## Mg7FeO8 in P4/mmm, tetragonal
r2SCAN meta-GGA results
D_calc: 3.936 g/cm^3
mean nearest-neighbour distance: 2.090 Å
length of lattice vector a: 4.196 Å
c: 8.481 Å
Fe-site bond length averaged over the 6 nearest neighbours: 2.127 Å